Calculated properties

Within PET-MAD-S 1.6 (machine-learned potential), ScTiCN in R3m is found to have a G_VRH of 173.7 GPa, a Hill Young's modulus EH of 412.6 GPa, a c11 of 448.9 GPa, a c12 of 107.1 GPa, a c13 of 99.38 GPa and a c33 of 472.2 GPa.
TiMo in Cmmm was studied in EAM (force field) (remark: doubtful: it relaxed to a cell whose proportions differ from the given one's by over 8%), where its G_VRH equals 74.22 GPa, its Hill Young's modulus EH equals 193.9 GPa, its Hill-averaged Poisson ratio equals 0.306, its polycrystalline longitudinal elastic wave velocity vl equals 6.065 km/s, its transverse elastic wave velocity in the polycrystal equals 3.204 km/s and its Debye characteristic temperature from elastic data equals 418.7 K.
Within PET-MAD-S 1.6 (machine-learned potential), In₄AsN₃ in P4̄3m is found to have a G_VRH of 41.38 GPa, a Hill Young's modulus EH of 109.8 GPa, a c11 of 140.3 GPa, a c12 of 88.20 GPa, a c44 of 56.43 GPa and a Hill-averaged Poisson ratio of 0.327.
Within PET-MAD-S 1.6 (machine-learned potential), Cs2FI in R-3m is found to have a G_VRH of 6.53 GPa, a Hill Young's modulus EH of 17.01 GPa, a c11 of 20.77 GPa, a c12 of 10.41 GPa, a c13 of 11.88 GPa and a c33 of 19.90 GPa.
Pt₂NI in P4̄m2 was studied in MACE-MPA-0 (machine-learned potential), where its G_VRH equals 17.78 GPa, its Hill Young's modulus EH equals 49.23 GPa, its c11 equals 102.3 GPa, its c12 equals 30.73 GPa, its c13 equals 68.84 GPa and its c33 equals 138.6 GPa.
Within MACE-MPA-0 (machine-learned potential), ordered PbHf₀.₅Ti₀.₅O₃ in Imm2 is found to have a G_VRH of 49.92 GPa, a Hill Young's modulus EH of 131.0 GPa, a Hill-averaged Poisson ratio of 0.312, a polycrystalline longitudinal elastic wave velocity vl of 4.535 km/s, a transverse elastic wave velocity in the polycrystal of 2.371 km/s and a Debye characteristic temperature from elastic data of 329.4 K.
VMoCo₂Si₂ in P4̄m2 was studied in SevenNet-l3i5 (machine-learned potential), where its G_VRH equals 47.63 GPa, its Hill Young's modulus EH equals 132.0 GPa, its c11 equals 263.4 GPa, its c12 equals 152.7 GPa, its c13 equals 159.8 GPa and its c33 equals 257.6 GPa.
Within PET-OMAD-S (machine-learned potential), ordered Sn₀.₃Ge₀.₇ in R3m is found to have a G_VRH of 27.65 GPa, a Hill Young's modulus EH of 70.66 GPa, a c11 of 93.09 GPa, a c12 of 34.16 GPa, a c13 of 29.86 GPa and a c33 of 102.5 GPa.
SnSTe in F-43m (on the lattice of MoSTe) was studied in GGA-PBEsol, where its G_VRH equals 17.22 GPa, its Hill Young's modulus EH equals 49.03 GPa, its c11 equals 133.2 GPa, its c12 equals 93.60 GPa, its c44 equals 15.69 GPa and its Hill-averaged Poisson ratio equals 0.423.
Within EAM (force field), Co3Pd5Ni2 in P3m1 is found to have a G_VRH of 53.49 GPa, a Hill Young's modulus EH of 145.2 GPa, a c11 of 258.7 GPa, a c12 of 152.3 GPa, a c13 of 112.8 GPa and a c33 of 254.5 GPa.
CsPbIClBr in Pmmm was studied in MACE-MPA-0 (machine-learned potential), where its G_VRH equals 7.76 GPa, its Hill Young's modulus EH equals 20.53 GPa, its Hill-averaged Poisson ratio equals 0.322, its polycrystalline longitudinal elastic wave velocity vl equals 2.613 km/s, its transverse elastic wave velocity in the polycrystal equals 1.338 km/s and its Debye characteristic temperature from elastic data equals 125.8 K.
Within SevenNet-0 (machine-learned potential), Sr4As2O in I4/mmm is found to have a G_VRH of 18.93 GPa, a Hill Young's modulus EH of 49.29 GPa, a c11 of 75.69 GPa, a c12 of 23.96 GPa, a c13 of 25.17 GPa and a c33 of 73.55 GPa.